DFT results

Formula; Symmetry; System; Method; Remark; Result
In-Ga-Zn oxide (amorphous, 4:2:3 metal atomic ratio); -; "In atom (bonded to 6 O; 3.25 Å from the defect) at interstitial H (charge +1; as a hydroxyl; nearest metals In at 2.6 Å, In at 2.7 Å, Zn at 2.9 Å, In at 3.2 Å and In at 3.3 Å)"; r²SCAN; "such values missed their lab check, which had only other elements; a learned potential made the glass"; "quadrupole coupling C_Q of ¹¹⁵In -98 MHz; field-gradient asymmetry η 0.21"
AlI adsorbed on Al/Ni-terminated NiAl(110) precovered with 3.2 I per nm²; -; 0.94 nm² cell; rev-vdW-DF2; -; "shortest bond from adsorbate Al to surface Ni 2.34 Å; shortest bond from adsorbate Al to surface Al 2.79 Å; Al-I bond length within the adsorbate 2.49 Å"
initially bare Si0.5Ge0.5(100), with buckled dimers (p(2×2)), after adsorbing 8.2 Br per nm²; -; 1.23 nm² supercell; r²SCAN+rVV10; "a rebuilt layer, which a real surface needn't reach; one random arrangement of the alloy"; number of broken back bonds in the cell 6
hydrogen-passivated Ge(100)-2×1 surface with one hydrogen atom on each dimer atom; -; etch step (*Ge)2(*GeH)GeF + HF(g) → (*Ge)(*GeH)GeF2 + *GeH (HF breaking the Ge-Ge back bond), cell area 1.28 nm²; transition-state theory on rev-vdW-DF2//r²SCAN+rVV10; r2SCAN+rVV10 missed its lab check on barriers; "log10 of the rate of crossing the barrier in s⁻¹ (from the gas at 1 Torr, per free site, 25 °C) -15.0; log10 of the rate of crossing the barrier in s⁻¹ (from the gas at 1 Torr, per free site, 250 °C) -7.4; log10 of the rate of crossing the barrier in s⁻¹ (from the gas at 1 Torr, per free site, 600 °C) -3.2; log10 of the rate constant of crossing the barrier in s⁻¹ (from the adsorbed state, 25 °C) -13.1; log10 of the rate constant of crossing the barrier in s⁻¹ (from the adsorbed state, 250 °C) -2.3; log10 of the rate constant of crossing the barrier in s⁻¹ (from the adsorbed state, 600 °C) 3.5"
zincblende GaP; -; gallium–phosphorus divacancy (V_Ga–V_P), charge +1, spin 1/2, about Cs symmetry, nucleus: P with 3 Ga at 2.31 to 2.34 Å, 3.6 Å from the atom with the most spin, mean of 2 alike; HSE; the isotropic part lacks core polarization; "principal ³¹P hyperfine value (smallest in size) 111 MHz; principal ³¹P hyperfine value (middle in size) 113 MHz; principal ³¹P hyperfine value (largest in size) 167 MHz"
pair of neutral He and Lu atoms in vacuum; -; lowest-energy electronic state found; scalar-relativistic r²SCAN; -; "highest occupied orbital energy (2.4 Å apart) -2.70 eV; highest occupied orbital energy (2.6 Å apart) -2.66 eV; highest occupied orbital energy (2.8 Å apart) -2.63 eV; highest occupied orbital energy (3 Å apart) -2.61 eV; highest occupied orbital energy (3.25 Å apart) -2.61 eV"
aqueous half-reaction [VOCl(OH)(H2O)3]⁺ + e⁻ ⇌ [VOCl(OH)(H2O)2] + H2O; -; -; PBE0-D3(BJ)/SMD//B3LYP-D4 with no outer waters and a literature proton hydration energy; "the same calculation in ωB97M-V/SMD missed its lab check; the method's mean absolute error on like measurements is 0.38 V"; standard reduction potential vs SHE 1.39 V
In-Ga-Zn oxide (amorphous, 1:3:2 metal atomic ratio); -; "Ga atom (bonded to 4 O; 3.42 Å from the defect) at an O vacancy (charge 0; the missing O was bonded to 1 In, 1 Ga and 2 Zn; nearest metals Ga at 1.4 Å, Zn at 1.4 Å, In at 2.5 Å, Zn at 2.7 Å and Zn at 3.4 Å)"; r²SCAN; "such values missed their lab check; a learned potential made the glass"; "quadrupole coupling C_Q of ⁷¹Ga 14.0 MHz; field-gradient asymmetry η 0.10"
tetragonal (P42/nmc) Hf0.5Zr0.5O2 with Gd on 6.25% of the cation sites and compensating vacancies on 1.56% of the O sites; -; clamped to the polar phase's (001) plane at -1% biaxial strain, in its own lowest orientation, one quasi-random Hf15Zr15Gd2O63 cell; r²SCAN+rVV10; the tetragonal cell is distorted, and is tetragonal only on average; "volume per cation site 33.86 Å³; mean in-plane stress (positive if tensile) 0.1 GPa"
Zr3Al2; P4_2/mnm, No. 136; -; rev-vdW-DF2; -; volume 20.3 Å³ per atom
low-density amorphous InGaZnO4 (4.75 g/cm³); -; "In atom (bonded to 5 O; 3.78 Å from the defect) at an O vacancy holding one H (charge +1; as H on metal; the missing O was bonded to 2 In and 1 Ga; nearest metals Ga at 1.8 Å, In at 2.3 Å, In at 2.4 Å, Ga at 3.3 Å and Zn at 3.4 Å)"; r²SCAN; "such values missed their lab check, which had only other elements; a learned potential made the glass"; "quadrupole coupling C_Q of ¹¹⁵In 291 MHz; field-gradient asymmetry η 0.51"
orthorhombic RuB2; -; relaxed using the r2SCAN functional, a the shortest axis and b the longest; r²SCAN + spin-orbit coupling; -; "product ρλ of resistivity and mean free path (constant mean free path, along a) 26.9 ×10⁻¹⁶ Ω m²; product ρλ of resistivity and mean free path (constant mean free path, along b) 13.8 ×10⁻¹⁶ Ω m²; product ρλ of resistivity and mean free path (constant mean free path, along c) 24.1 ×10⁻¹⁶ Ω m²; product ρλ of resistivity and mean free path (constant mean free path, from the conductivity's mean over directions) 19.8 ×10⁻¹⁶ Ω m²"
H interstitial near the interface of SiO2 and Si0.75Ge0.25(001) strained to Si; -; 6.8 Å deep in Si0.75Ge0.25 (interface 2), coordination 1 Ge + 1 Si in charge state +1, 1 Si in charge state -1; HSE; "one site in one model; this method missed its lab check"; isotropic Ge-73 hyperfine coupling of the atom with the most spin (charge state 0) -72.1 MHz
polar orthorhombic (Pca21) HfO2; -; (111) film at +3% biaxial strain, uniform polarization reversal through the tetragonal structure; LDA; "not checked against measurements; the tetragonal structure is no minimum here, so the path may pass by others"; "switching barrier 48.0 meV per formula unit; spontaneous polarization (half the charge switched along c) 48.3 μC/cm²"
gas-phase reaction CH3NHCHCH2 → CH3NCHCH2 + H; -; -; a collision-limit estimate on ωB97M-V//PBE0-D3(BJ) with Lindemann falloff; not checked against measurements; log10 of an upper bound on the rate constant in s⁻¹ (300 °C, in 100 Pa of N2) -16.3
w-AlN with 6.25% Si and 2.08% compensating vacancies on the cation sublattice; -; single-domain (0001) epitaxial film, +3% biaxial strain, alloy modeled by one Al44Si3N48 SQS; LDA; not checked against measurements; "elastic constant C11 333 GPa; elastic constant C12 99 GPa; elastic constant C13 106 GPa; elastic constant C33 265 GPa; elastic constant C44 123 GPa"